Crystal & Symmetry & Case & Method & Remark & Result \\
\hline
orthorhombic Si$_2$N$_2$O & Cmc2$_1$, no. 36 & oxygen–vacancy complex (O$_{N}$–V$_{Si}$), charge -2, spin 1/2, about C1 symmetry, nucleus: O with 2 Si at 1.63 to 1.67 Å, 2.63 Å from the atom with the most spin & r²SCAN on HSE06 geometries & - & ¹⁷O quadrupolar coupling constant C$_Q$ -5.76 MHz; ∫(ρ↑ − ρ↓) dV over the atom's Voronoi cell 0.009 electrons \\
free-standing wurtzite (P6_3mc) AlN(11$\bar{2}$0) slab with 10 cation layers & - & with 1 NH3 taken up on each face per 27 Å² cell & r²SCAN on r²SCAN+rVV10 geometries & not checked against measurements; sensitive to the arrangement of H & abs(E$_{vac}$(top face) − E$_{vac}$(bottom face)) 0.00 eV \\